5-layer MoS$_{2}$ slab stacked AbA BcB CbC BcB AbA from bottom to top, stacking written from the bottom layer up, anion sites capitalized
functional: rev-vdW-DF2
remark: not checked against measurements; this method probably binds layers somewhat too strongly
binding energy per interface between layers: 22.72 meV/Å²

gaseous AlBr3(thf), name: tribromo(tetrahydrofuran)aluminium
functional: binary-encounter-Bethe (BEB) theory on G0W0 levels//ωB97X-D3(BJ)
remark: not checked against measurements
electron energy at the ionization cross section maximum: 66 eV

zincblende Si$_{0.5}$Ge$_{0.5}$, nickel-for-silicon substitution ($\mathrm{Ni_{Si}}$), an ordered alloy, charge -1, spin 1/2, about Cs symmetry, nucleus: Si with 4 Ge at 2.40 to 2.43 Å, 3.71 Å from the atom with the most spin, mean of 2 alike
functional: r2SCAN on HSE06 geometries
remark: not the lowest state that a search found; not HSE06's ground state
integrated spin magnetization in the atom's Voronoi volume: 0.013 electrons

wurtzite AlN (P63mc), Ge on Al's site next to Mg on Al's site, charge +1, spin 1/2, about Cs symmetry, nucleus: N with 4 Al at 1.88 to 1.90 Å, 2.9 Å from the atom with the most spin
functional: HSE06
p-orbital spin population in the atom's PAW sphere: 0.044 electrons

antipolar o-HfO$_{2}$ (Pbca) doped with 12.5 cat.% Gd and with F on 6.25% of the anion sites, zero external stress, random alloy modelled by one Hf$_{28}$Gd$_{4}$O$_{60}$F$_{4}$ SQS
functional: r2SCAN
remark: not checked against measurements
shortest pseudocubic lattice parameter: 5.072 Å
intermediate pseudocubic lattice parameter: 5.132 Å
largest pseudocubic lattice parameter: 5.269 Å

TiAlN$_{2}$ (titanium aluminum nitride) (I4$_{1}$/amd), migration of the tantalum interstitial, atomically ordered alloy
functional: r2SCAN
QTAIM (Bader) net atomic charge of Ta at the saddle point: 0.95 e
local magnetic moment on Ta in the transition state: 0.01 μB
defect relaxation volume in the saddle-point configuration: 29.9 Å3
shortest Ta–N separation in the transition-state geometry: 1.92 Å
shortest Ta–Al separation in the transition-state geometry: 2.22 Å

hydroxyl-covered (0001) face of alpha-Al$_{2}$O$_{3}$ bearing 15.3 bridged OH groups per square nanometre, Al atom (in C4H10AlO4; bonded to O and C, and to 3 O of the surface) of the adsorbed product of the step O-AlMe(OiPr)* + O3 → O-AlMe(OCMe2-OOOH)* (earlier: AlMe2(OiPr) monomer binds at O-H and loses Me as CH4), 0.73 nm⁻² coverage
functional: r2SCAN on r2SCAN+rVV10 geometries
remark: the product may have lower forms
ground-state Bader charge of Al: 2.44 e
final-state partial charge on Al from Bader analysis, including the charge of the core hole: 2.75 e
adsorbate Bader electron gain in the core-hole state (overstates charge transfer): 0.29

beryllium- and zirconium-codoped wurtzite GaN, with 25% and 25% of cation sites occupied, respectively, zero external stress, random alloy modelled by one Ga$_{24}$Be$_{12}$Zr$_{12}$N$_{48}$ SQS
functional: LDA
remark: not checked against measurements
k_t²: 5.8 %

reactant complex of the gas-phase oxidative addition Ir(EtCp)(CO) + SiH2Cl2 → Ir(SiH2Cl)(EtCp)Cl(CO), total spin 1
functional: PBE0-D3(BJ)//ωB97X-D3(BJ)
remark: not checked against measurements; strong spin-orbit coupling is left out
relative enthalpy at 298 K (vs. separated reactants): -31.0 kJ/mol

a-Ga-Zn-O (cation ratio Ga:Zn = 5:1), Ga atom (bonded to 5 O at 1.92 to 1.97 Å), defect-free, melt-quenched sample 4
functional: r2SCAN with semicore states
remark: such values missed their lab check; a learned potential made the glass
nuclear quadrupole coupling constant C_Q of ⁷¹Ga: 24.4 MHz

Ni(EtCp)2 adsorbed on Ni/Si-terminated NiSi(111) precovered with 5.2 Cl per nm², A = 1.54 nm²
functional: rev-vdW-DF2
remark: the layer rearranges into a higher form than its reference, and a lower one may exist; the search may have missed a lower arrangement of the layer
Bader charge on the adsorbate (net): -0.73 e
change in surface work function after adsorption: -0.90 eV
highest-frequency harmonic mode of the adsorbate: 3154 1/cm

CH$_{3}$CH$_{2}$CH$_{2}$CH$_{3}$ on Ir(100)
functional: optB88-vdW//rev-vdW-DF2
remark: the same calculation in rev-vdW-DF2 missed its lab check on binding energies
harmonic-oscillator adsorption free energy at 10 Pa, 200 °C: 0.45 eV
harmonic-oscillator adsorption free energy at 10 Pa, 300 °C: 0.68 eV
harmonic-oscillator adsorption free energy at 10 Pa, 400 °C: 0.91 eV

vapor-phase ligand metathesis of RhCl3 with SiH2Cl2 giving RhHCl2 and SiHCl3
functional: PBE0-D3(BJ)//ωB97X-D3(BJ)
remark: not checked against measurements; a ground state's spin is unsure
enthalpy of the singlet transition state relative to the separated reactants at 298 K: -83.5 kJ/mol

amorphous phase of In-Ga-Zn-O with 2:3:1 cation stoichiometry, O atom (of a hydroxyl; neighbours Ga at 2.10 Å (which has 6 O), In at 2.29 Å (6 O), Zn at 2.32 Å (5 O); H at 0.989 Å; 0.99 Å from the defect) at interstitial H (charge +1; as a hydroxyl; nearest metals Ga at 2.5 Å, Zn at 2.6 Å, Zn at 2.8 Å, In at 2.9 Å and In at 2.9 Å), smeared by 1 eV, energy axis anchored to the peak position measured for ZnO
functional: LAK with a full core hole on r2SCAN geometries
remark: such values missed their lab check; a learned potential made the glass
oxygen K-edge XAS onset (0.25 Mb cross-section threshold): 533.47 eV
centre of gravity of the oxygen K-edge X-ray absorption spectrum over 528–548 eV: 539.19 eV
1st peak energy in O K-XANES (of 2 peaks): 536.2 eV
energy of the 2nd of 2 peaks in the O K-edge XANES: 539.8 eV

the gas-phase dissociative electron attachment e⁻ + TiF4(NCMe) → TiF3(NCMe)⁻ (rearranged) + F, NCMe: acetonitrile
functional: B2GP-PLYP-D3(BJ)//ωB97X-D3(BJ)
remark: not checked against measurements
thermochemical threshold E$_{th}$(0 K): 3.40 eV

the gas-phase ligand exchange SiBr4 + Al(C2H5)3 → SiBr3CH2CH3 + Al(C2H5)2Br
functional: ωB97X-D3(BJ)
Si–Br bond distance (reacting bond, first reactant): 2.18 Å
Mayer bond index for the Si-Br bond that reacts in the first reactant: 1.26
atomic charge of Si in the first reactant from Hirshfeld population analysis: 0.25 e
Al–C bond length (reacting bond, second reactant): 1.96 Å
second-reactant Mayer bond order for the Al–C bond that undergoes reaction: 1.03
q$_{Hirshfeld}$(Al) in reactant 2: 0.57 e